Bi<sub>2</sub>ScSbSe<sub>2</sub>Te<sub>4</sub>, two-dimensional structure, in-plane ε<sub>xx</sub> = ε<sub>yy</sub> = +6%
functional: hybrid DFT (HSE06)
calculated band gap: 1.16 eV

orthorhombic Rb<sub>2</sub>Pd<sub>3</sub>Se<sub>4</sub> [Fddd, #70], +2% [010] uniaxial strain
functional: PBE0@PBE
calculated band gap: 2.54 eV